Computed values

When KNb(AsO4)2 (C2/m, monoclinic) is calculated with r2SCAN+rVV10, the compression modulus is 35 GPa. We ran r2SCAN on Ba2PdPt2B2 (C2/m) and found that its compression modulus is 111 GPa. When NbVF6 (Fm-3m) is calculated with r2SCAN, the compression modulus is 88 GPa. We ran r2SCAN on Mg3Pb (Pm-3m) and found that its compression modulus is 42 GPa.